DFT results

Q: What does DFT-r2SCAN give for Ba2Te3O10 (space group #12)?
A: The density of states effective mass for electrons is 1.4 m_e, the CB effective density of states at 300 K is 4.2e+19 cm^-3, the energy separation to the next conduction band is 0.88 eV, the hole effective mass is 0.94 m_e, the density-of-states mass md* for holes is 1.5 m_e and the NV (300 K) is 4.7e+19 cm^-3.